Computed values

interstitial O in amorphous In-Zn oxide (In:Zn = 2:1), at a site where it rests at charge 0 as a peroxide ion, with O bonded to In at 2.18 Å, In at 2.28 Å, In at 2.38 Å, In at 2.59 Å, and O bonded to In at 2.23 Å, In at 2.33 Å, In at 2.49 Å by HISS (remark: a learned potential made the glass; not checked against measurements, and a related check on crystals missed; one site in one model) => (0/-2) charge transition level below the CBM 1.08 eV, (0/-2) charge transition level above the VBM 1.69 eV
CH3CC* + O* -> CH2CC* + OH* on Ni (111) by r2SCAN+rVV10//rev-vdW-DF2 (remark: the same calculation in rev-vdW-DF2 missed its lab check) => transition-state energy relative to the separately adsorbed reactants 1.16 eV
AlN(10-10) (clean surface), surface Al atom (bonded to 3 N, and to Ru of the adsorbate; 0.2 Å below the adsorbate-free surface's top heavy atom; one of 2 alike) beside intact adsorbed RuCp2, coverage 1.08 × 10¹⁴ cm⁻² by r2SCAN ΔSCF on r2SCAN+rVV10 geometries (remark: its lab check passed, but had no case like this; partly dissociated, with a bond stretched by over 18%; its calibration, in a metal, may not carry over) => Al 2p3/2 BE (vs. E_vac of the adsorbate-free surface, one-point calibration to experiment) 78.27 eV
gas-phase EI fragmentation pathway Ti(O)H2 + e⁻ → Ti(O)H + H⁺ + 2e⁻ by r2SCAN-D4//ωB97X-D3(BJ) (remark: not checked against measurements) => 0 K thermochemical threshold energy 16.35 eV
amorphous phase of In-Ga-Zn-O with 3:1:2 cation stoichiometry, O atom (bonded to 2 In and 1 Zn; 2.48 Å from the defect) at interstitial H (charge -1; as a hydroxyl; nearest metals Ga at 2.4 Å, In at 2.6 Å, Zn at 2.7 Å, In at 2.7 Å and In at 2.9 Å) by DFT (r2SCAN) (remark: such values missed their lab check; a learned potential made the glass; metals trap two of the electrons, and in HSE06 such forms are almost never as stable as charge +1; includes a lasting rearrangement of the glass) => oxygen-17 quadrupolar coupling C_Q 5.46 MHz, electric-field-gradient (EFG) asymmetry η 0.18
α-cristobalite SiO2(101) slab bearing 4.9 NH2 per square nanometer of surface, band of the antisymmetric N-H stretch of weakly hydrogen-bonded NH2 bonded to Si (7 modes per cell) at the reacting site before the step N-H* + HfCl4 → N-HfCl3* + HCl, A_cell = 1.6 nm² by rev-vdW-DF2 (remark: not checked against measurements; one of several forms of this termination) => out-of-plane IR intensity per cell 31 km/mol
gaseous Hf(OC6H5)(CH3O)2Cp by ωB97X-D3(BJ) => permanent electric dipole moment (μ) 2.52 D
interface model of monoclinic HfO2(001) on a-SiO2, Si atom (bonded to 4 O at 1.60 to 1.65 Å; 3.5 Å from the defect's centre; 4.3 Å into the amorphous SiO2 from the interface) at interstitial H (charge +1; 6.7 Å into the amorphous SiO2 from the interface) in a stack by r2SCAN ΔSCF on HSE06 geometries (remark: atoms' shifts narrowly missed their lab check; one small model of the interface; the frozen core made Si's shifts 12% too large in test molecules) => Si 2p CLS vs. mean BE inside defect-free a-SiO2 0.78 eV
C36 NbZn2 (P6_3/mmc) by rev-vdW-DF2 => maximum phonon frequency without LO-TO splitting 317 cm-1, zero-point vibrational energy 0.031 eV per atom, vibrational contribution to the molar entropy at 298 K, per mole of formula units 96.6 J/(mol K)
V_O-2H complex in a-InGaO with In:Ga = 1:1, avg. over sites by r2SCAN + transition-state theory (remark: a learned potential made the glass; not checked against measurements) => log10 of the lowest-barrier reaction rate (per second) from two H on metals to one H on metal and a hydroxyl at 100 °C in charge state 0 -3.4, log10 of the lowest-barrier reaction rate (per second) from two H on metals to one H on metal and a hydroxyl at 250 °C in charge state 0 1.3, log10 of the lowest-barrier reaction rate (per second) from two H on metals to one H on metal and a hydroxyl at 400 °C in charge state 0 4.0
SiCl2I2 adspecies on the Si termination of C54 TiSi2(111) by r2SCAN+rVV10//rev-vdW-DF2 (remark: the same calculation in rev-vdW-DF2 missed its lab check on binding energies) => harmonic Gibbs free energy of adsorption at 10 Pa and 200 °C 0.75 eV, harmonic Gibbs free energy of adsorption at 10 Pa and 300 °C 1.01 eV, harmonic Gibbs free energy of adsorption at 10 Pa and 400 °C 1.27 eV
gaseous HfF3(NH3), name: amminetrifluorohafnium by ωB97X-D3(BJ) => zero-point energy 1.191 eV, lowest harmonic wavenumber ν̃_min 71 cm-1, highest harmonic vibrational frequency 3620 cm-1
bare Si(100), with buckled dimers (p(2×2)), O atom (bonded to C and Si; one of 3 alike) of intact adsorbed Si(OEt)4, coverage 0.85 per nm² by r2SCAN on r2SCAN+rVV10 geometries (remark: at best metastable, as a reacted form is lower) => ground-state Bader charge of O -1.39 e, q_Bader(O) with the core hole (hole charge included) -0.78 e, adsorbate's uptake of Bader electrons in response to core ionisation (overstates the charge transfer) 0.14, full span of initial-state O 1s XPS shifts within the set of like atoms (highest − lowest) 0.06 eV
CNTi2 (I4_1/amd), Mo_{i} migration, alloy with an ordered atomic arrangement by optB86b-vdW on r2SCAN geometries (remark: not checked against measurements) => barrier to migration parallel to the (001) plane 1.11 eV, E_m (3D) 1.17 eV, solution energy at the highest saddle point, relative to bulk Mo 10.73 eV
amorphous TiO2 with 4.1 OH/nm², reaction [C6H6N]* + TiCl4 → Cl* + [C6H6N]TiCl3 at a full inhibitor layer of aniline (bound by aniline + OH* → C6H6N* + H2O; 2.7 per nm²), slab cell with a surface area of 1.46 nm² by rev-vdW-DF2//r2SCAN+rVV10 (remark: not checked against measurements; one patch of a glass that a learned potential made) => reaction energy from the separated reactants to the separated products 0.10 eV
2H-MoS2 (P6_3/mmc), defect pair of a C dopant on a S site and a Ti dopant on a Mo site, 2H polytype, at the measured lattice, charge -1, Cs symmetry, local vibrational mode: the 2nd highest of 3 by DFT (r2SCAN) => ω_harm 628 cm-1, harmonic vibrational wavenumber after ¹²C → ¹³C isotopic substitution of the defect's C 606 cm-1
Mo((CH3)3CN)2(N(CH3)2)(NH3) adsorbed on Mo/N-terminated β-Mo2N(001) by optB88-vdW//rev-vdW-DF2 (remark: the same calculation in rev-vdW-DF2 missed its lab check; the program warned about an electronic state; some starts fell apart, so it may be short-lived) => ΔE_f [Mo(s), CH4(g), NH3(g), H2(g) reference] 3.03 eV
initially bare Ir(111), after adsorbing 1.3 Cl per nm², removal of one surface atom as Ir(g), 0.76 nm² cell by r2SCAN+rVV10 (remark: not checked against measurements; an upper bound) => E_rem, lowest value among the sites found, any ligands sourced from the surface 8.91 eV
Si0.5Ge0.5(100)-(2×1) slab with every dimer atom bonded to a single F, etch step H(g) → H (on its neighbour Si), with the surface's Ge-Si parted (the first reaction of H• near the Ge-Si back bond of (*Si)2GeF2; once the site has reacted with 1 F2), at a site where one Si atom starts bonded to Si at 2.35, Ge at 2.39, Ge at 2.39, Ge at 2.40 Å, 1.22 nm² cell by RPBE//r2SCAN+rVV10 (remark: not checked against measurements; its electronic state is in doubt; one random arrangement of the alloy) => ΔE from the separated reactants to the product -0.95 eV
α-Al2O3 (R-3c), interstitial Si, in the lowest form on its migration path by DFT (r2SCAN) (remark: not checked against measurements) => relaxation volume in charge state 0 28.1 Å3
reaction Ru(acac)3(g) + [Al(N(CH3)2)3]2(g) → Ru(s) + 2 Al(N(CH3)2)2(acac)(g) + Hacac(g) + 2 CH3NCH2(g) + 1/2 H2(g), Hacac: acetylacetone (enol), acac: acetylacetonate by ωB97M-V with measured sublimation enthalpies (remark: this method missed its lab check) => reaction enthalpy ΔH at T = 298 K -0.37 eV
wurtzite-type AlN with calcium substituted on 8.33% and tantalum on 4.17% of the cation sites, stress-free, Al42Ca4Ta2N48 SQS supercell, one configuration by r2SCAN+rVV10 => average Born effective charge of Al perpendicular to the c axis 2.57 e, mean c-axis Born effective charge of Al 2.72 e, average Born effective charge of Ca perpendicular to the c axis 2.20 e, mean c-axis Born effective charge of Ca 2.25 e, average Born effective charge of Ta perpendicular to the c axis 3.64 e, mean c-axis Born effective charge of Ta 4.15 e
amorphous phase of In-Ga-Zn-O with 2:2:1 cation stoichiometry, Ga atom (bonded to 5 O at 1.88 to 2.10 Å), sample 2, generated by quenching, no defect introduced by LAK on r2SCAN geometries (remark: such values missed their lab check; a learned potential made the glass) => NQCC C_Q for Ga-71 13.9 MHz
hydroxylated monoclinic ZrO2(-111) with 4.5 bridging OH/nm², reaction OH* + MeSO3H → O3SMe* + H2O (surface group's replacement), lateral cell area of 1.33 nm² by HSE06-D3(BJ)//r2SCAN+rVV10 (remark: not checked against measurements; no saddle was found; the barrier from the intact adsorbed state is unknown; the product isn't quite the equation's) => max(E_j − E_i) over all states i and later states j of the reaction path, including the desorbed state 0.32 eV